Calculated properties

r²SCAN predicts that MgSe [P63/mmc] has an ε$_{elec}$ from r2SCAN of 4.64. Experiment gives MgSe (rock salt, Fm-3m) an electronic permittivity of 5.9.
r²SCAN gives NaZn4AsTe3 [P63mc] an ε$_{elec}$ from r2SCAN of 8.36.
r²SCAN gives CdBr2 [P63mc] an ε$_{elec}$ from r2SCAN of 3.85.
r²SCAN gives In(SH)S [Pmn2$_1$] an ε$_{elec}$ from r2SCAN of 6.68.
r²SCAN predicts that Ca2SBr2 [R-3m] has an ε$_{elec}$ from r2SCAN of 3.52.
r²SCAN gives ordered Rb$_{0.5}$Na$_{0.5}$TaO$_3$ [R3m] an ε$_{elec}$ from r2SCAN of 4.75.
r²SCAN predicts that Cu$_2$ZnCl$_4$ [I$\bar{4}$2m] has an ε$_{elec}$ from r2SCAN of 3.73.
r²SCAN predicts that CsPaO$_3$ [Pm$\bar{3}$m] has an ε$_{elec}$ from r2SCAN of 4.59.
r²SCAN gives YCuS$_2$ [P3m1] an ε$_{elec}$ from r2SCAN of 7.72.
r²SCAN predicts that layered LiRhO$_2$ [R$\bar{3}$m] has an ε$_{elec}$ from r2SCAN of 6.35.
r²SCAN gives Cs$_2$MoSe$_4$ [Pnma] an ε$_{elec}$ from r2SCAN of 4.79.
r²SCAN gives LaAcBr$_6$ [P$\bar{6}$] an ε$_{elec}$ from r2SCAN of 3.97.
r²SCAN gives Cd2PI [P-42c] an ε$_{elec}$ from r2SCAN of 6.42.
r²SCAN predicts that Na$_2$ZnSnS$_4$ [I$\bar{4}$] has an ε$_{elec}$ from r2SCAN of 4.41.
r²SCAN gives yttrium bromide [P6$_3$/m] an ε$_{elec}$ from r2SCAN of 3.96.
r²SCAN predicts that CaTeCl6 [R-3] has an ε$_{elec}$ from r2SCAN of 3.87.
r²SCAN gives lead fluorobromide [P4/nmm] an ε$_{elec}$ from r2SCAN of 4.92.
r²SCAN predicts that In$_2$AsSeBr [Pmn2$_1$] has an ε$_{elec}$ from r2SCAN of 6.03.
r²SCAN predicts that K2SnS3 [Cmc21] has an ε$_{elec}$ from r2SCAN of 3.94.
r²SCAN predicts that NaInS$_2$ [R$\bar{3}$m] has an ε$_{elec}$ from r2SCAN of 5.34.
r²SCAN gives anti-CdCl2-type cesium oxide [R$\bar{3}$m] an ε$_{elec}$ from r2SCAN of 4.10.
r²SCAN gives AlAsSe$_3$ [Cmc2$_1$] an ε$_{elec}$ from r2SCAN of 10.23.
r²SCAN predicts that CaLa$_2$Se$_4$ [I$\bar{4}$2d] has an ε$_{elec}$ from r2SCAN of 7.66.
r²SCAN predicts that Cs$_2$AgSnCl$_5$ [Ima2] has an ε$_{elec}$ from r2SCAN of 3.11.
r²SCAN gives ordered W$_{0.5}$Mo$_{0.5}$Te$_2$ [P$\bar{6}$m2] an ε$_{elec}$ from r2SCAN of 16.66.
r²SCAN gives lithium azide [C2/m] an ε$_{elec}$ from r2SCAN of 2.81.
r²SCAN gives Rb$_2$LiPS$_4$ [C2/c] an ε$_{elec}$ from r2SCAN of 3.19.
r²SCAN predicts that inverse spinel magnesium orthotitanate [Imma] has an ε$_{elec}$ from r2SCAN of 3.87.
r²SCAN predicts that Ba$_3$W$_2$O$_9$ [R$\bar{3}$c] has an ε$_{elec}$ from r2SCAN of 3.91.
r²SCAN predicts that cesium tribromide [Pnma] has an ε$_{elec}$ from r2SCAN of 3.48.
r²SCAN predicts that Na$_2$TaVO$_6$ [R3] has an ε$_{elec}$ from r2SCAN of 5.25.
r²SCAN predicts that TiSnF$_6$ [R$\bar{3}$] has an ε$_{elec}$ from r2SCAN of 3.24.